DFT results

Formula & Symmetry & Method & Remark & Formation energy from the elements [eV/atom] \\
\hline
monoclinic Sc$_{6}$CoPtCu$_{4}$ & C2/m, No. 12 & SevenNet-l3i5 (machine-learned potential) & - & -0.48 \\
rhombohedral Ta$_{4}$Mo & R$\bar{3}$m, No. 166 & SevenNet-l3i5 (machine-learned potential) & - & -0.06 \\
Ti4SiGe3Te4 & I-42m & LDA & doubtful: it includes the strain energy of another functional's geometry & -0.67 \\
orthorhombic Ca$_{6}$Mg$_{3}$AgAu$_{2}$ & Cmmm, No. 65 & MS0 & - & -0.35 \\
tetragonal Ti$_{4}$NiPd & P4/mmm, No. 123 & HSE06 & - & -0.39 \\
monoclinic Mg$_{2}$VO$_{3}$ & C2/m, No. 12 & HSE06 & - & -2.70 \\
LiAgTe & Cmme & SCAN & - & -0.54 \\
triclinic Sn$_{2}$Ge$_{3}$C$_{5}$Si$_{2}$ & P1, No. 1 & SevenNet-0 (machine-learned potential) & - & 0.64 \\
trigonal CsLuSe$_{2}$ & P$\bar{3}$m1, No. 164 & LDA & - & -1.69 \\
monoclinic AgAuAs$_{2}$O$_{4}$ & Pm, No. 6 & LDA & - & -0.90 \\
monoclinic ScBiO$_{3}$ & C2/m, No. 12 & HSE06 & - & -2.39 \\
monoclinic CuAl$_{5}$ & C2/m, No. 12 & HSE06 & - & -0.02 \\